{"compound": "polar orthorhombic (Pca21) ZrO2 with Y on 6.25% of the cation sites and compensating vacancies on 1.56% of the O sites", "system": "stress-free, one quasi-random Zr30Y2O63 cell, uniform polarization reversal through the tetragonal structure", "method": "HSE06 on r2SCAN+rVV10 geometries", "calculated band gap (at the transition state) [eV]": 5.2}
{"compound": "La-substituted wurtzite Al0.75Sc0.25N (8.33% cation-site substitution)", "system": "stress-free, one quasi-random Al32Sc12La4N48 cell", "method": "HSE06 on r2SCAN+rVV10 geometries", "remark": "this method missed its lab check", "calculated band gap (counting any defect levels) [eV]": 3.8}
{"compound": "perovskite SrTiO3 with 2 Y substituting for Ti and 1 O vacancy per 4 formula units", "system": "lowest arrangement found, stress-free, space group Pm", "method": "HSE06 on r2SCAN+rVV10 geometries", "remark": "not checked against measurements", "calculated band gap [eV]": 4.1}
{"compound": "Mg-substituted wurtzite ZnO (16.7% cation-site substitution)", "system": "(0001) film at -2% biaxial strain, one quasi-random Zn40Mg8O48 cell, lowest unconstrained path found for polarization reversal in 48 formula units", "method": "HSE06 on r2SCAN+rVV10 geometries", "calculated band gap (at the transition state) [eV]": 2.9}
{"compound": "w-GaN with 18.8% Hf and 6.25% compensating vacancies on the cation sublattice", "system": "stress-free, one quasi-random Ga36Hf9N48 cell, uniform polarization reversal through the layered hexagonal structure", "method": "HSE06 on r2SCAN+rVV10 geometries", "calculated band gap (at the transition state) [eV]": 2.7}
{"compound": "antipolar Pbca phase of ZrO2", "system": "clamped to the polar phase's (001) plane at +3% biaxial strain, in its own lowest orientation", "method": "r2SCAN+rVV10", "remark": "not checked against measurements", "calculated band gap [eV]": 4.2}
{"compound": "wurtzite-type AlN with calcium substituted on 16.7% and zirconium on 16.7% of the cation sites", "system": "(0001) film at 0% biaxial strain, one quasi-random Al32Ca8Zr8N48 cell", "method": "LDA", "remark": "the same calculation in HSE06 missed its lab check", "calculated band gap (counting any defect levels) [eV]": 1.5}
{"compound": "lanthanum and tantalum co-doped tetragonal-phase Hf0.5Zr0.5O2 (P42/nmc), at 6.25% and 6.25% of cation sites, respectively", "system": "clamped to the polar phase's (001) plane at -2% biaxial strain, in its own lowest orientation, one quasi-random Hf14Zr14La2Ta2O64 cell", "method": "HSE06 on r2SCAN+rVV10 geometries", "remark": "not checked against measurements", "calculated band gap (counting any defect levels) [eV]": 5.5}
{"compound": "B-substituted wurtzite GaN (16.7% cation-site substitution)", "system": "(0001) film at -2% biaxial strain, one quasi-random Ga40B8N48 cell", "method": "r2SCAN", "remark": "the same calculation in HSE06 missed its lab check", "calculated band gap (counting any defect levels) [eV]": 2.8}
{"compound": "5-layer stack of MoS2 in AbA BcB CaC BcB CbC stacking", "system": "sites lettered from the bottom, anions in capitals", "method": "r2SCAN+rVV10", "remark": "not checked against measurements", "calculated band gap [eV]": 1.1}
{"compound": "monoclinic (P21/c) HfO2 with Mg on 3.12% of the cation sites and compensating vacancies on 1.56% of the O sites", "system": "clamped to the polar phase's (001) plane at -3% biaxial strain, in its own lowest orientation, one quasi-random Hf31MgO63 cell", "method": "PBEsol", "remark": "not checked against measurements", "calculated band gap (counting any defect levels) [eV]": 3.9}
{"compound": "gadolinium- and scandium-doped Pca2_1 ZrO2 with the two dopants on 3.12% and 3.12% of the cation sites respectively and 1.56% of the O sites vacant for charge compensation", "system": "stress-free, one quasi-random Zr30GdScO63 cell", "method": "HSE06", "remark": "not checked against measurements; 4f levels left out", "calculated band gap (counting any defect levels) [eV]": 5.0}
{"compound": "non-polar orthorhombic (Pbcn) HfO2", "system": "clamped to the polar phase's (001) plane at +1% biaxial strain, in its own lowest orientation", "method": "PBEsol", "remark": "not checked against measurements", "calculated band gap [eV]": 4.5}
{"compound": "tetragonal (P42/nmc) ZrO2 doped with Si on 3.12% of the cation sites, plus uncompensated vacancies on 1.56% of the O sites", "system": "stress-free, one quasi-random Zr31SiO63 cell", "method": "HSE06", "remark": "not checked against measurements", "calculated band gap (counting any defect levels) [eV]": 2.2}
{"compound": "In-substituted wurtzite GaN (50% cation-site substitution)", "system": "stress-free, one quasi-random Ga24In24N48 cell", "method": "HSE06 on r2SCAN+rVV10 geometries", "remark": "this method missed its lab check", "calculated band gap (counting any defect levels) [eV]": 1.7}
{"compound": "polar orthorhombic (Pca21) ZrO2 with Cd on 3.12% of the cation sites and compensating vacancies on 1.56% of the O sites", "system": "stress-free, one quasi-random Zr31CdO63 cell", "method": "HSE06", "remark": "not checked against measurements", "calculated band gap (counting any defect levels) [eV]": 4.7}